DFT results

crystal & symmetry & case & theory & remark & binding energy of interstitial argon to the vacancy excluding ZPE (positive for attraction) [eV] & ZPE-corrected binding energy of interstitial argon to the vacancy (positive for attraction) [eV] \\
\hline
hexagonal TaN & P6̄m2, no. 187 & argon trapped by the nitrogen vacancy, Ar adjacent to 6 Ta and 8 N & DFT (r2SCAN) & not checked against measurements; the small cell strains the interstitial, raising its energy; a lower, broken-up form of the interstitial isn't counted & 7.74 & 7.74 \\